Crystal & Symmetry & System & Functional & Density of states within about 0.4 eV of the Fermi level [states/eV per atom] & Spin polarisation near the Fermi level [%] & Net spin moment of the cell [μB] & Largest spin moment on one atom [μB] \\
\hline
FeMoO4 & F-43m, No. 216 & neutral point defect V(Fe), 24-atom cell & HSE & 0.142 & -100 & 14 & 3.861 \\